Calculated properties

monoclinic ordered Y₂Se₂.₅Te₀.₅ in #12, neutral F in an interstitial position, 30-atom cell, from the pure elements by HSE06 (remark: doubtful: it includes the strain energy of another functional's geometry) -> defect formation enthalpy ΔH_f -2.02 eV
CaRu2P2 in I4/mmm, neutral C interstitial, 25-atom cell, from the pure elements by HSE06 (remark: doubtful: it includes the strain energy of another functional's geometry) -> defect formation enthalpy ΔH_f 1.96 eV
orthorhombic Sc₅AsSe₄ in #71, neutral vacancy on the Sc sublattice (site 2 of 3), 30-atom cell, from the pure elements by r²SCAN+SOC (remark: doubtful: it includes the strain energy of another functional's geometry) -> defect formation enthalpy ΔH_f 0.37 eV
rhombohedral RhPt₃Pd₃ in #148, neutral antisite Pd on the Pt sublattice, 28-atom cell, from the pure elements by r2SCAN -> defect formation enthalpy ΔH_f 0.06 eV
tetragonal ordered Sn₀.₅Ge₂.₅N₄ in #82, neutral antisite Sn on the Ge sublattice (site 2 of 2), 28-atom cell, from the pure elements by PBEsol+D3(BJ) (remark: doubtful: it includes the strain energy of another functional's geometry) -> defect formation enthalpy ΔH_f 0.42 eV
orthorhombic GaAl₆P₂As₅ in #44, neutral vacancy on the Al sublattice (site 1 of 6), 28-atom cell, from the pure elements by MACE-MPA-0 (machine-learned potential) (remark: doubtful: the cell, or its vacuum, may be too small for this result) -> defect formation enthalpy ΔH_f 3.29 eV
triclinic HfSnPt₂S₈ in #1, neutral antisite S on the Pt sublattice (site 2 of 2), 24-atom cell, from the pure elements by rVV10 -> defect formation enthalpy ΔH_f 2.49 eV
triclinic Ba₅As₂ in #2, neutral vacancy on the Ba sublattice (3-fold site), 28-atom cell, As-rich by HSE06 (remark: doubtful: it includes the strain energy of another functional's geometry) -> defect formation enthalpy ΔH_f -0.32 eV